Calculated properties

Within MS2, TiNb2N3 (space group #164) (lattice fixed to that of ZrNb2N3) is found to have a density of states within about 0.2 eV of the Fermi level of 0.480 states/eV per atom.

Within PBE, A15 Ti3Sb (uniaxial strain ∥ [110]: -3%, transverse dimensions constant) is found to have a density of states within about 0.2 eV of the Fermi level of 1.628 states/eV per atom, an energy relative to the unstrained cell of 7.978 meV/atom and a uniaxial stress, positive in tension of -5.239 GPa.

La2MoN2O2 (space group #187) was studied in revPBE, where its density of states within about 0.2 eV of the Fermi level equals 0.226 states/eV per atom, its spin polarisation near the Fermi level equals -39.63 % and its largest spin moment on one atom equals 0.981 μB.

Ti3Hf2C2N3 (space group #139) (biaxially strained by +0.8% in the (001) plane) was studied in optB86b-vdW, where its density of states within about 0.2 eV of the Fermi level equals 0.366 states/eV per atom, its energy relative to the unstrained cell equals 2.300 meV/atom and its mean in-plane stress, positive in tension equals 4.633 GPa.

delta-Ni5Ga3 (uniaxial strain ε = +3% along [100]) was studied in WC, where its density of states within about 0.2 eV of the Fermi level equals 0.457 states/eV per atom, its energy relative to the unstrained cell equals 2.637 meV/atom and its uniaxial stress, positive in tension equals 3.201 GPa.

LiZr2S4 (space group #12) (biaxially strained by -1.2% in the (100) plane) was studied in vdW-DF-cx, where its density of states within about 0.2 eV of the Fermi level equals 0.325 states/eV per atom.

A freestanding sheet of TiTaS2Te2 (isotropic in-plane strain of -1%) was studied in PBEsol, where its density of states within about 0.2 eV of the Fermi level equals 0.593 states/eV per atom, its energy relative to the unstrained cell equals 2.012 meV/atom and its mean in-plane stress, positive in tension equals -0.870 N/m.

TiTaNb2N4 (space group #123) was studied in WC, where its density of states within about 0.2 eV of the Fermi level equals 0.448 states/eV per atom.

Within r2SCAN, Nb3Ga2 (space group P4/mbm) (on the lattice of Zr3Ga2) is found to have a density of states within about 0.2 eV of the Fermi level of 0.440 states/eV per atom.

Within rVV10, WHfSe2Te2 (space group #187) (uniaxial strain ε = +2% along [11-20]) is found to have a density of states within about 0.2 eV of the Fermi level of 0.338 states/eV per atom.

Within PBE, rock salt titanium nitride is found to have a density of states within about 0.2 eV of the Fermi level of 0.406 states/eV per atom and a mean Fermi velocity of 7.277 10⁵ m/s.

ordered W0.5Mo0.5 (space group #67) (biaxially strained by -1.6% in the (001) plane) was studied in r2SCAN, where its density of states within about 0.2 eV of the Fermi level equals 0.488 states/eV per atom and its mean in-plane stress, positive in tension equals -8.673 GPa.

ordered CrW0.5Mo0.5N2 (space group #8) was studied in PBE, where its density of states within about 0.2 eV of the Fermi level equals 0.634 states/eV per atom.

Within PBE+D3(BJ), Pt3Se2Te4 (space group #12) (C2/m ordered phase, 50% dissimilar pairs) is found to have a density of states within about 0.2 eV of the Fermi level of 0.348 states/eV per atom and an energy relative to the Cm order of 5.763 meV/atom.

InGa2As2Bi (space group #156) was studied in WC, where its density of states within about 0.2 eV of the Fermi level equals 0.184 states/eV per atom.

Within PBE, Y2PCl3 (space group #123) (biaxially strained by -1.5% in the (100) plane) is found to have a density of states within about 0.2 eV of the Fermi level of 0.217 states/eV per atom, an energy relative to the unstrained cell of 6.207 meV/atom and a mean in-plane stress, positive in tension of -2.537 GPa.

ZrSi3C2Ge2 (space group P3m1) was studied in LDA, where its density of states within about 0.2 eV of the Fermi level equals 0.373 states/eV per atom.

Within optB88-vdW, Cu (space group Fm-3m) is found to have a density of states within about 0.2 eV of the Fermi level of 0.287 states/eV per atom and a mean Fermi velocity of 11.50 10⁵ m/s.

HfZrCN (space group #160) (biaxially strained by -2.4% in the (0001) plane) was studied in PBEsol, where its density of states within about 0.2 eV of the Fermi level equals 0.244 states/eV per atom, its mean Fermi velocity equals 8.487 10⁵ m/s, its energy relative to the unstrained cell equals 24.79 meV/atom and its mean in-plane stress, positive in tension equals -14.04 GPa.

α′-Ag3In (at 10 GPa) was studied in PBE (remark: doubtful), where its density of states within about 0.2 eV of the Fermi level equals 0.286 states/eV per atom.

breithauptite (NiSb) (space group P63/mmc) (+1% uniaxial strain along [0001]) was studied in LDA, where its density of states within about 0.2 eV of the Fermi level equals 0.465 states/eV per atom, its mean Fermi velocity equals 6.463 10⁵ m/s, its energy relative to the unstrained cell equals 0.504 meV/atom and its uniaxial stress, positive in tension equals 1.557 GPa.

Within PBEsol, Nb2CS (space group #194) (lattice fixed to that of Zr2CS) (remark: doubtful) is found to have a density of states within about 0.2 eV of the Fermi level of 0.479 states/eV per atom.

SnAl2 (space group #71) was studied in PBEsol+D3(BJ), where its density of states within about 0.2 eV of the Fermi level equals 0.451 states/eV per atom and its mean Fermi velocity equals 13.89 10⁵ m/s.

CsCl-type AgLa (biaxially strained by +2% in the (001) plane) was studied in r2SCAN, where its density of states within about 0.2 eV of the Fermi level equals 0.906 states/eV per atom and its mean Fermi velocity equals 5.180 10⁵ m/s.

MoReS4 (space group #187) was studied in rev-vdW-DF2, where its density of states within about 0.2 eV of the Fermi level equals 0.569 states/eV per atom, its spin polarisation near the Fermi level equals 11.68 % and its largest spin moment on one atom equals 0.315 μB.

ordered CuCrP0.5As0.5 (space group #99) ([110], [001] shear strain component = +1.8%) was studied in PBEsol, where its density of states within about 0.2 eV of the Fermi level equals 0.485 states/eV per atom, its spin polarisation near the Fermi level equals -0.86 %, its largest spin moment on one atom equals 2.354 μB, its energy relative to the unstrained cell equals 0.685 meV/atom and its shear stress equals 0.941 GPa.

Within r2SCAN, HfWNb2Si4 (space group #47) (at 20 GPa) is found to have a density of states within about 0.2 eV of the Fermi level of 0.444 states/eV per atom.

AlP2 (space group #191) was studied in r2SCAN (remark: doubtful), where its density of states within about 0.2 eV of the Fermi level equals 0.399 states/eV per atom.

Within revTPSS, CdBi2 (space group #191) (lattice fixed to that of TlBi2) is found to have a density of states within about 0.2 eV of the Fermi level of 0.578 states/eV per atom and a mean Fermi velocity of 8.952 10⁵ m/s.

Within r2SCAN, KScPb2O6 (space group #38) (remark: doubtful) is found to have a density of states within about 0.2 eV of the Fermi level of 0.038 states/eV per atom.

Within PBEsol+D3, B1 silicon carbide is found to have a density of states within about 0.2 eV of the Fermi level of 0.138 states/eV per atom.

TiCoAgAl (space group #99) (biaxially strained by -3.6% in the (001) plane) was studied in SCAN, where its density of states within about 0.2 eV of the Fermi level equals 0.809 states/eV per atom, its mean Fermi velocity equals 2.787 10⁵ m/s, its energy relative to the unstrained cell equals 16.45 meV/atom and its mean in-plane stress, positive in tension equals -5.337 GPa.